Computed values

[PBEsol] tetragonal Ni2FeMn(100) surface [I-4m2, no. 119], 3.6 Å film: work function = 3.7 eV
[rVV10] GeSb2Se2Te2 [R3m], sheet, 2 layers (remark: doubtful): work function = 6.0 eV
[r²SCAN+rVV10] TiSi (titanium monosilicide), (100) film, about 7 Å thick, with Hf for the outermost Ti: work function = 3.7 eV
[PBEsol] rhombohedral NbTiC2(11-20) surface [R-3m, no. 166], 4.6 Å film: work function = 3.9 eV
[WC] orthorhombic LaSb2 (lanthanum diantimonide) [Cmce, no. 64], (110) surface, 8.9 Å film: work function = 3.3 eV
[PBEsol] T′-lanthanum cuprate(100) surface [I4/mmm, no. 139], 6.0 Å film: work function = 4.2 eV
[PBEsol] InLiO, (110) film, about 9 Å thick (on the ordered crystal's own axes): work function = 4.2 eV
[PBE] silver subfluoride (Ag2F) [P-3m1, no. 164], (11-20) surface, 6.1 Å film: work function = 4.7 eV
[PBEsol] hexagonal WHfN2(11-20) surface [P-6m2, no. 187], 5.8 Å film: work function = 4.1 eV
[PBEsol] awaruite (FeNi3), (111) surface, 8.1 Å film: work function = 5.2 eV
[LDA] monoclinic TiZrSi4(110) surface [C2/m, no. 12], 10.5 Å film: work function = 3.4 eV
[PBE] cubic Fe (iron) [Fm-3m, no. 225], (001) surface, 6.8 Å film: work function = 4.8 eV [experiment: Fe (Im-3m): work function 4.4 eV ((001) face, approximate value)]
[r²SCAN+rVV10] FeB-type YPt [Pnma], (010) surface, 4.5 Å film: work function = 3.5 eV
[PBEsol] VHf3Se8, sheet (remark: doubtful): work function = 5.3 eV
[LDA] monoclinic ZrHfSe2Te2 [Pm, no. 6], sheet, 1 layer: work function = 5.1 eV
[LDA] tetragonal CuTi(110) surface [P4/mmm, no. 123], 7.4 Å film: work function = 4.1 eV
[r2SCAN] AlB2-type niobium diboride(10-11) surface, 4.2 Å film: work function = 4.6 eV [experiment: NbB2 (P6/mmm): work function 4.07 eV (298 K)]
[RPBE] rhombohedral PbIn(11-20) surface [R-3m, no. 166], 14.0 Å film: work function = 3.4 eV
[LDA] rock-salt scandium nitride(001) surface, 8.9 Å film (remark: doubtful): work function = 3.5 eV
[LDA] hexagonal ZnNiLa(10-10) surface [P-62m, no. 189], 6.3 Å film: work function = 3.0 eV
[WC] epsilon-cobalt monosilicide(001) surface, 4.4 Å film: work function = 4.6 eV [experiment: CoSi (P213): work function 4.87 eV (polycrystal)]
[PBEsol] AlSb (aluminum antimonide), sheet: work function = 4.1 eV
[LDA] 4H-Cu [P63/mmc], (10-10) surface, 6.7 Å film: work function = 5.0 eV [experiment: Cu (fcc, Fm-3m): work function 4.65 eV (polycrystal, photoelectric)]
[PBEsol] CaF2-type cobalt disilicide(111) surface, 9.2 Å film: work function = 5.2 eV [experiment: CoSi2 (Fm-3m): work function 4.4 eV]